Calculated properties

| Compound | Space group | Case | Method | Result |
|---|---|---|---|---|
| Ca2HfThBr12 | Pmm2 | neutral Br vacancy (site 8 of 8), 32-atom cell, from the pure elements | PET-OMat-S+D3(BJ) (machine-learned potential) | formation energy 2.85 eV |
| Rh₅In₇ intermetallic | I4mm, no. 107 | v_In× (site 2 of 3), 36-atom cell | r²SCAN+SOC | density of states within about 0.4 eV of the Fermi level 0.566 states/eV per atom |
| Mg₁₄InBi intermetallic | P6̄m2, no. 187 | - | optB88-vdW | density of states within about 0.4 eV of the Fermi level 0.429 states/eV per atom |
| W6Si3CN2 | P2 | - | r²SCAN-L | volume 13.0 Å³/atom |
| Nb₆Mo₅Ru intermetallic | Immm, no. 71 | (001) slab, 20.3 Å film | PBEsol | surface energy 2.96 J/m2 |
| Ti₂PtNi₂ intermetallic | P4/mbm, no. 127 | (100) slab, 10.1 Å film | PBEsol | density of states within about 0.2 eV of the Fermi level 0.728 states/eV per atom |
| CrFeRh₁₄ intermetallic | P4/mmm, no. 123 | v_Rh× (site 5 of 5), 32-atom cell | vdW-DF-C09 | density of states within about 0.4 eV of the Fermi level 1.338 states/eV per atom; spin polarisation near the Fermi level 6.93 %; net spin moment of the cell 8.12 μB; largest spin moment on one atom 2.929 μB |
| WPt₉In₂ intermetallic | P4/mmm, no. 123 | Pd_Pt (site 3 of 4), 1 in 18 | SOGGA | density of states within about 0.4 eV of the Fermi level 0.516 states/eV per atom |
| Ti₂Cu₃Al intermetallic | Cmmm, no. 65 | (100) slab, 8.3 Å film | LDA | density of states within about 0.2 eV of the Fermi level 1.065 states/eV per atom; spin polarisation near the Fermi level 5.54 %; largest spin moment on one atom 0.440 μB |
| β-Sr2SiO4 | P21/c | Re substituting for Sr (17-fold site), 1 in 16 | MS-PBEl | net spin moment of the cell 3 μB; largest spin moment on one atom 2.456 μB |
| Nb₃Pd₂ intermetallic | I4/mmm, no. 139 | v_Pd×, 25-atom cell, Pd-rich | r²SCAN | formation energy 2.85 eV |
| post-perovskite MgGeO3 | Cmcm | Ni substituting for Mg, 1 in 6 | r²SCAN | net spin moment of the cell 2 μB; largest spin moment on one atom 1.636 μB |